surface reaction HI* + O* → OH* + I* on the Cu(111) surface
functional: harmonic transition-state theory on RPBE//rev-vdW-DF2
remark: probably too high; no saddle, as the path falls straight to the products
log10 of the reverse rate constant in s⁻¹ at 300 °C, per site at unit coverages: -2.7

AlN, Sb-on-Al substitution, charge state +2, free-carrier scattering neglected, defect concentration 1 × 10²⁰ cm⁻³, T = 300 K, RTA
functional: HSE06 (partly with r²SCAN force constants) + T-matrix and Boltzmann transport
remark: the same calculation in r2SCAN missed its lab check on dopants that give free carriers; the defect's scattering is probably a little low
upper cutoff frequency for 50% of the cumulative phonon thermal conductivity: 5.3 THz
phonon mean free path (MFP) at which cumulative κ reaches 50% of the total: 92 nm